RPBE on r²SCAN geometries gives the point defect Ag_Al in OsAl [Pm-3m] (Δμi ≤ 0 and vacancy E_f ≥ 0 as the only bounds on the rich limits, no limits from other compounds) (remark: not checked against measurements) a solution energy of Ag under Os-rich conditions, relative to bulk Ag of 2.74 eV and a solution energy of Ag under Al-rich conditions, relative to bulk Ag of 3.47 eV.
PBEsol on r²SCAN geometries predicts that Fe on Hf's site in HfN [Fm-3m] (remark: not checked against measurements) has a defect formation energy of dissolved Fe, chemical potentials fixed by bulk Fe and bulk Hf of 3.49 eV.
DD-PBE0 on HSE06 geometries gives the W_Hf–La_Zr complex in ordered Hf0.5Zr0.5O2 [Pc] (polar orthorhombic phase, Hf and Zr in alternate (001) planes, charge -3, spin 1, about C1 symmetry, nucleus: Zr with 7 O at 2.06 to 2.22 Å, 3.46 Å from the atom with the most spin) a Voronoi spin population of the atom of 0.008 electrons.
r²SCAN gives RhAl (CsCl prototype), Σ5 (310)[001] symmetric tilt GB, Ni on Rh site (solute concentration at the boundary of 1 atom/0.84 nm²) (remark: not checked against measurements) a Rice-Wang ΔW_sep per solute, most favorable free-surface site on either side of the fracture (< 0 embrittling) of 0.14 eV, an areal change in separation energy caused by the solute, for the most favorable site on either fracture surface of 0.03 J/m² and a free-surface segregation energy ΔE_seg^FS in RhAl, relative to the solute on a substitutional bulk site, for the most stable site on either fracture surface (negative = segregation favored) of -0.48 eV.